Computed values

[DFT (r2SCAN)] As1 Cl6 Cs1 Mg1 (P312): r2SCAN band gap without spin-orbit coupling = 3.90 eV
[DFT (r2SCAN)] Mo1 S1 Te1 (R3m): r2SCAN band gap without spin-orbit coupling = 0.62 eV
[DFT (r2SCAN)] Au1 S1 Se2 Sr1 Y1 (Cmcm): r2SCAN band gap without spin-orbit coupling = 1.59 eV
[DFT (r2SCAN)] Br3 Cl1 Pb1 Rb2 (Immm): r2SCAN band gap without spin-orbit coupling = 2.57 eV
[DFT (r2SCAN)] aluminum monoselenide (P63/mmc): r2SCAN band gap without spin-orbit coupling = 1.47 eV
[DFT (r2SCAN)] C13H12N2O4 (P21): r2SCAN band gap without spin-orbit coupling = 3.02 eV
[DFT (r2SCAN)] carbon dioxide (R-3c): r2SCAN band gap without spin-orbit coupling = 7.36 eV
[DFT (r2SCAN)] C14H21BrO3 (P21): r2SCAN band gap without spin-orbit coupling = 4.49 eV
[DFT (r2SCAN)] Tl3AgBe2F8 (P-3m1): r2SCAN band gap without spin-orbit coupling = 3.85 eV
[DFT (r2SCAN)] Ca2 O6 Sn1 Zr1 (R3): r2SCAN band gap without spin-orbit coupling = 4.91 eV
[DFT (r2SCAN)] chalcopyrite MgSnP2: r2SCAN band gap without spin-orbit coupling = 1.76 eV
[DFT (r2SCAN)] C22H30N4O6 (P-1): r2SCAN band gap without spin-orbit coupling = 2.11 eV
[DFT (r2SCAN)] Ba2 Ce1 S6 Zr1 (P21/c): r2SCAN band gap without spin-orbit coupling = 1.28 eV
[DFT (r2SCAN)] lanthanum yttrium oxide (P21/m): r2SCAN band gap without spin-orbit coupling = 3.24 eV
[DFT (r2SCAN)] Na3Sr3GaAs4 (P63mc): r2SCAN band gap without spin-orbit coupling = 0.81 eV
[DFT (r2SCAN)] Ca1 F6 Sr2 (Immm): r2SCAN band gap without spin-orbit coupling = 7.65 eV
[DFT (r2SCAN)] Fr2HF (I41/amd): r2SCAN band gap without spin-orbit coupling = 2.99 eV
[DFT (r2SCAN)] Cs3Cu2I5 (Pnma): r2SCAN band gap without spin-orbit coupling = 3.02 eV [observed: band gap = 3.8 eV (single crystal)]
[DFT (r2SCAN)] Br4 Pd4 Te3 (P-1): r2SCAN band gap without spin-orbit coupling = 0.74 eV
[DFT (r2SCAN)] C2H6ClCuSe (P21/c): r2SCAN band gap without spin-orbit coupling = 2.89 eV
[DFT (r2SCAN)] francium chloride (Fm-3m): r2SCAN band gap without spin-orbit coupling = 4.85 eV
[DFT (r2SCAN)] Cs2Mg2BiP (P4mm): r2SCAN band gap without spin-orbit coupling = 1.13 eV
[DFT (r2SCAN)] Al6 Ba2 O11 (Pnnm): r2SCAN band gap without spin-orbit coupling = 4.99 eV
[DFT (r2SCAN)] Hg1 P1 S2 Se1 (P-1): r2SCAN band gap without spin-orbit coupling = 1.79 eV